Simulation summary

Cr2As (P4/nmm); r²SCAN; DOS at the Fermi level 0.49 per eV per atom
tetragonal BiAgPd$_{14}$ (P4/mmm, No. 123); r²SCAN; DOS at the Fermi level 1.19 per eV per atom
hexagonal Ti$_{3}$SiN$_{2}$ (P6$_{3}$/mmc, No. 194); r²SCAN; DOS at the Fermi level 0.39 per eV per atom
orthorhombic VNi$_{3}$Se$_{2}$S$_{2}$ (Cmm2, No. 35); r²SCAN; DOS at the Fermi level 0.34 per eV per atom
tetragonal RuLaGeO (P4/nmm, No. 129); r²SCAN+rVV10; DOS at the Fermi level 0.41 per eV per atom
orthorhombic NiMg$_{14}$La (Amm2, No. 38); r²SCAN; DOS at the Fermi level 0.45 per eV per atom
monoclinic Pt$_{6}$BBi$_{2}$ (C2/m, No. 12); r²SCAN; DOS at the Fermi level 0.42 per eV per atom
Y3PdPtAgIn3 (P-6); r²SCAN; DOS at the Fermi level 0.48 per eV per atom
hexagonal Rh$_{6}$YSb$_{4}$ (P$\bar{6}$m2, No. 187); r²SCAN; DOS at the Fermi level 0.50 per eV per atom
Sr2PtAu3 (Pmm2); r²SCAN; DOS at the Fermi level 0.33 per eV per atom
MgIrB (P-6m2); r²SCAN; DOS at the Fermi level 0.25 per eV per atom
HfZrTiAg (P4mm); r²SCAN; DOS at the Fermi level 0.72 per eV per atom
hexagonal RhTaP (P$\bar{6}$2m, No. 189); r²SCAN; DOS at the Fermi level 0.38 per eV per atom
Lu6Cu23 (Fm-3m); r²SCAN; DOS at the Fermi level 0.53 per eV per atom
TiIr2Al3 (Pmc21); r²SCAN; DOS at the Fermi level 0.20 per eV per atom
EuCuGa3 (I4mm); r²SCAN; DOS at the Fermi level 0.52 per eV per atom
triclinic InAu$_{5}$Ag$_{5}$ (P$\bar{1}$, No. 2); r²SCAN; DOS at the Fermi level 0.27 per eV per atom
tetragonal RuNi$_{3}$Ca$_{2}$Ge$_{4}$ (P$\bar{4}$m2, No. 115); r²SCAN; DOS at the Fermi level 0.40 per eV per atom
hexagonal Zn$_{2}$Pt$_{3}$La (P6/mmm, No. 191); r²SCAN; DOS at the Fermi level 0.39 per eV per atom
monoclinic Bi$_{2}$Y$_{4}$AsSe (P2/m, No. 10); r²SCAN+rVV10; DOS at the Fermi level 0.26 per eV per atom
rhombohedral GaPd$_{6}$Ba$_{2}$P (R$\bar{3}$m, No. 166); r²SCAN; DOS at the Fermi level 0.13 per eV per atom
Hf2Co3CuAl2 (P3m1); r²SCAN; DOS at the Fermi level 0.53 per eV per atom
tetragonal InBa$_{5}$Ge$_{2}$ (I4/mcm, No. 140); r²SCAN; DOS at the Fermi level 0.42 per eV per atom
trigonal CuSbTeO$_{6}$ (P$\bar{3}$1c, No. 163); r²SCAN+U; DOS at the Fermi level 0.051 per eV per atom